Simulation summary

1. Cu6GaGe [P-6m2, no. 187], lattice parameters set to Cu6SnGe values: r2SCAN average distance from each atom to its closest neighbor 2.612 angstrom, mean distance between the gallium site and the 12 closest atoms 2.662 angstrom
2. Br4Cs2Pb [C2/m, no. 12], (010) biaxial strain, ε_∥ = +2%, ε_⊥ = 0: r2SCAN average distance from each atom to its closest neighbor 3.252 angstrom, minimum first-shell coordination distance d_min of Pb 3.052 angstrom, first-shell Pb bond distance (max.) 3.083 angstrom
3. Au2SrZr [P4/mmm, no. 123], lattice parameters set to SrZrPt2 values: r2SCAN average distance from each atom to its closest neighbor 2.962 angstrom, mean distance between the gold site and the 5 closest atoms 2.901 angstrom
4. Ge3Pb [P-4m2, no. 115], lattice parameters set to SnGe3 values: r2SCAN average distance from each atom to its closest neighbor 2.518 angstrom, mean distance between the lead site and the 4 closest atoms 2.650 angstrom
5. LiRhS2 [P-3m1], +4.5% shear strain between [0001] and [1-100]: r2SCAN average distance from each atom to its closest neighbor 2.432 angstrom, minimum first-shell coordination distance d_min of Rh 2.382 angstrom, first-shell Rh bond distance (max.) 2.398 angstrom
6. AlGa2P2Sb [Cm, no. 8], (100) biaxial strain, ε_∥ = +2%, ε_⊥ = 0: r2SCAN average distance from each atom to its closest neighbor 2.434 angstrom, minimum first-shell coordination distance d_min of Sb 2.626 angstrom, first-shell Sb bond distance (max.) 2.678 angstrom
7. alpha-NbPd3, +3.6% [110]/[001] shear strain: r2SCAN average distance from each atom to its closest neighbor 2.755 angstrom, minimum first-shell coordination distance d_min of Pd 2.751 angstrom, first-shell Pd bond distance (max.) 2.836 angstrom
8. Hg2Mg4SeTe5 [P3m1, no. 156], +1.6% strain along [11-20], no Poisson relaxation: r2SCAN average distance from each atom to its closest neighbor 2.767 angstrom, minimum first-shell coordination distance d_min of Te 2.797 angstrom, first-shell Te bond distance (max.) 2.855 angstrom
9. AlMnSn [P42/mmc, no. 131], lattice parameters set to MnGaAl values: PBEsol average distance from each atom to its closest neighbor 2.475 angstrom, mean distance between the tin site and the 6 closest atoms 2.523 angstrom
10. chalcopyrite BCuS2, (110) biaxial strain, ε_∥ = +3%, ε_⊥ = 0: r2SCAN average distance from each atom to its closest neighbor 2.053 angstrom, minimum first-shell coordination distance d_min of B 1.974 angstrom, first-shell B bond distance (max.) 1.996 angstrom
11. CsSe3Si [P-1, no. 2]: r2SCAN (remark: doubtful: two programs disagree under PBEsol) average distance from each atom to its closest neighbor 2.536 angstrom, a-axis length 6.940 angstrom, b 7.367 angstrom, c 7.816 angstrom, mean distance between the silicon site and the 5 closest atoms 2.476 angstrom
12. ordered Hf1.5Zr0.5N [Amm2, no. 38], lattice parameters set to ZrTi3N2 values: r2SCAN average distance from each atom to its closest neighbor 2.099 angstrom, mean distance between the hafnium site and the 3 closest atoms 2.111 angstrom
13. In5GaAs2Sb4 [C2], +4.5% biaxial strain in the (001) plane, other dimensions held: r2SCAN average distance from each atom to its closest neighbor 2.739 angstrom, minimum first-shell coordination distance d_min of As 2.599 angstrom, first-shell As bond distance (max.) 2.784 angstrom
14. O5Y2Zr [Cmc21, no. 36], lattice parameters set to Bi2ZrO5 values: r2SCAN average distance from each atom to its closest neighbor 2.098 angstrom, mean distance between the yttrium site and the 6 closest atoms 2.331 angstrom
15. MgNb2Ni3 [P4/mmm, no. 123], (001) biaxial strain, ε_∥ = +1.6%, ε_⊥ = 0: r2SCAN average distance from each atom to its closest neighbor 2.685 angstrom, minimum first-shell coordination distance d_min of Ni 2.678 angstrom, first-shell Ni bond distance (max.) 2.810 angstrom
16. 1T-HfS2, -4.5% strain along [11-20], no Poisson relaxation: r2SCAN+D3(BJ) average distance from each atom to its closest neighbor 2.506 angstrom, minimum first-shell coordination distance d_min of S 2.506 angstrom, first-shell S bond distance (max.) 2.537 angstrom